At the r²SCAN level, Zr4IrTe3 in P-6m2 shows a calculated E_gap of 0.00 eV.
In the lab, MnO(OH) (monoclinic, P21/c) shows a formation enthalpy of -577 kJ/mol (298 K). At the r²SCAN+U level, monoclinic MnO(OH) in #15 shows a ΔE_f of -1.63 eV/atom.